{"compound": "substitutional antimony dopant at the amorphous-Ti0.50Si0.50-on-Si contact (wide sample 6, atomic layer 1, Si site 5, neighbouring atoms: 1 Ti and 4 Si)", "method": "r²SCAN (VASP, relaxed, force limit: 0.01)", "bulk-to-site segregation energy [eV]": -0.535, "change in electron Schottky barrier height [eV]": -0.0821, "volume change on adding the dopant [Å^3]": 7.99}
{"compound": "B-for-Si substitution at plane 3, site 1 (4-fold coordinated by Si) in a-Ti0.50Si0.50-on-Si contact sample 16", "method": "r²SCAN (our DFT code, unrelaxed)", "bulk-to-site segregation energy [eV]": -0.48, "change in electron Schottky barrier height [eV]": 0.374}
{"compound": "C for Si in plane 1 (site 3, with 1 Ti and 4 Si as neighbours) at a contact of amorphous Ti0.33Si0.67 on Si, sample 3", "method": "r²SCAN (VASP, relaxed)", "bulk-to-site segregation energy [eV]": 0.215, "change in electron Schottky barrier height [eV]": 0.0153, "volume change on adding the dopant [Å^3]": -13.1}
{"compound": "S for Si in the film (site 11, with 7 Ti and 2 Si as neighbours) at a contact of amorphous Ti0.50(Si,Ge)0.50 on Si0.5Ge0.5, sample 7", "method": "PET-MAD (a learned potential, unrelaxed)", "bulk-to-site segregation energy [eV]": -1.64}
{"compound": "In-for-Si substitution at plane 3, site 2 (4-fold coordinated by Si) in a-Ti0.33Si0.67-on-Si contact sample 3", "method": "r²SCAN (VASP, relaxed)", "bulk-to-site segregation energy [eV]": -0.468, "change in electron Schottky barrier height [eV]": 0.167, "volume change on adding the dopant [Å^3]": 2.27}
{"compound": "S dopant occupying Si site 2 in plane 1 of an amorphous Ti0.33Si0.67 contact to Si (1 Ti and 4 Si nearest neighbors, sample 3)", "method": "HSE06+SOC", "bulk-to-site segregation energy [eV]": -2.29, "change in electron Schottky barrier height [eV]": -0.391}
{"compound": "Ga for Si in plane 3 (site 1, with 4 Si as neighbours) at a contact of amorphous Ti0.50Si0.50 on Si, sample 26", "method": "r²SCAN (our DFT code, on VASP's structure)", "bulk-to-site segregation energy [eV]": -1.18, "change in electron Schottky barrier height [eV]": 0.229}
{"compound": "interstitial As in the amorphous film of an a-Ti0.33Si0.67/Si contact (site 1, 2 Ti and 6 Si neighbors, sample 1)", "method": "PET-MAD (a learned potential, unrelaxed)", "bulk-to-site segregation energy [eV]": 2.05}
{"compound": "Sn for Si in plane 2 (site 1, with 2 Ge and 2 Si as neighbours) at a contact of amorphous Ti0.50(Si,Ge)0.50 on Si0.5Ge0.5, sample 9", "method": "r²SCAN (our DFT code, on VASP's structure, spin orbit: False)", "bulk-to-site segregation energy [eV]": 0.0406, "change in electron Schottky barrier height [eV]": 0.018}
{"compound": "Se dopant occupying Si site 1 in plane 1 of an amorphous Ti0.50Si0.50 contact to Si (2 Ti and 5 Si nearest neighbors, sample 17)", "method": "PET-MAD (a learned potential, unrelaxed)", "bulk-to-site segregation energy [eV]": -0.648}
{"compound": "Se for Si in plane 5 (site 1, with 2 Ge and 2 Si as neighbours) at a contact of amorphous Ti0.50(Si,Ge)0.50 on Si0.5Ge0.5, sample 2", "method": "r²SCAN (VASP, relaxed, force limit: 0.01)", "bulk-to-site segregation energy [eV]": -0.281, "change in electron Schottky barrier height [eV]": -0.509, "volume change on adding the dopant [Å^3]": 8.15}
{"compound": "interstitial B in the amorphous film of an a-Ti0.50Ge0.50/Ge contact (site 1, 3 Ti and 5 Ge neighbors, sample 2)", "method": "r²SCAN (VASP, relaxed)", "bulk-to-site segregation energy [eV]": 0.303, "change in electron Schottky barrier height [eV]": 0.0853, "volume change on adding the dopant [Å^3]": 6.41}
{"compound": "Al for Si in plane 4 (site 1, with 4 Si as neighbours) at a contact of amorphous Mo0.33Si0.67 on Si, sample 1", "method": "HSE06+SOC", "bulk-to-site segregation energy [eV]": -0.63, "change in electron Schottky barrier height [eV]": 0.656}
{"compound": "B for Si in plane 3 (site 1, with 2 Ge and 2 Si as neighbours) at a contact of amorphous Ti0.50(Si,Ge)0.50 on Si0.5Ge0.5, sample 6", "method": "r²SCAN (VASP, relaxed)", "bulk-to-site segregation energy [eV]": -0.302, "change in electron Schottky barrier height [eV]": 0.364, "volume change on adding the dopant [Å^3]": -12.8}
{"compound": "Sb-for-Si substitution at plane 4, site 1 (4-fold coordinated by Si) in a-Mo0.33Si0.67-on-Si contact sample 2", "method": "r²SCAN (VASP, relaxed)", "bulk-to-site segregation energy [eV]": -0.457, "change in electron Schottky barrier height [eV]": -0.751, "volume change on adding the dopant [Å^3]": 8.89}
{"compound": "a-Ti0.50(Si,Ge)0.50/Si0.5Ge0.5 contact sample 14 with interstitial Ga in the film (site 1, neighbors: 1 Ti, 3 Ge, 4 Si)", "method": "PET-MAD (a learned potential, unrelaxed)", "bulk-to-site segregation energy [eV]": 3.51}
{"compound": "Se dopant occupying Si site 1 in plane 1 of an amorphous Co0.50Si0.50 contact to Si (1 Co and 3 Si nearest neighbors, sample 2)", "method": "r²SCAN (VASP, relaxed)", "bulk-to-site segregation energy [eV]": -1.49, "change in electron Schottky barrier height [eV]": -0.413, "volume change on adding the dopant [Å^3]": 6.20}
{"compound": "In for Si in plane 3 (site 3, with 1 Ni, 1 Ge and 3 Si as neighbours) at a contact of amorphous Ni0.50(Si,Ge)0.50 on Si0.5Ge0.5, sample 3", "method": "r²SCAN (VASP, relaxed, spin orbit: False)", "bulk-to-site segregation energy [eV]": -0.913, "change in electron Schottky barrier height [eV]": 0.150, "volume change on adding the dopant [Å^3]": 10.6}
{"compound": "Sb for Ge in plane 5 (site 4, with 2 Ge and 2 Si as neighbours) at a contact of amorphous Ti0.50(Si,Ge)0.50 on Si0.5Ge0.5, sample 2", "method": "PET-MAD (a learned potential, unrelaxed)", "bulk-to-site segregation energy [eV]": 0.00697}
{"compound": "S-for-Ge substitution at plane 2, site 1 (4-fold coordinated by Ge) in a-Ti0.50Ge0.50-on-Ge contact sample 1", "method": "r²SCAN (VASP, relaxed)", "bulk-to-site segregation energy [eV]": -0.907, "change in electron Schottky barrier height [eV]": -0.323, "volume change on adding the dopant [Å^3]": -0.108}
{"compound": "Ga-for-Si substitution at plane 3, site 1 (4-fold coordinated by Si) in a-Co0.50Si0.50-on-Si contact sample 3", "method": "HSE06+SOC", "remark": "the film changed", "bulk-to-site segregation energy [eV]": -0.456, "change in electron Schottky barrier height [eV]": 0.387}
{"compound": "amorphous Ti0.50(Si,Ge)0.50 contact on Si0.5Ge0.5 (sample 16) with As in place of the plane-1 Si atom at site 3 (adjacent to 2 Ti, 1 Ge and 2 Si)", "method": "PET-MAD (a learned potential, unrelaxed)", "bulk-to-site segregation energy [eV]": -0.796}
{"compound": "In_Ge at the a-Ti0.50(Si,Ge)0.50/Si0.5Ge0.5 interface (wide sample 3, plane 1, site 7, neighbors: 3 Ti, 2 Ge, 1 Si)", "method": "r²SCAN (VASP, unrelaxed)", "bulk-to-site segregation energy [eV]": -1.39, "change in electron Schottky barrier height [eV]": 0.055}
{"compound": "P-for-Si substitution at plane 5, site 2 (4-fold coordinated by Si) in a-Ti0.33Si0.67-on-Si contact sample 1", "method": "PET-MAD (a learned potential, unrelaxed)", "bulk-to-site segregation energy [eV]": 0.0252}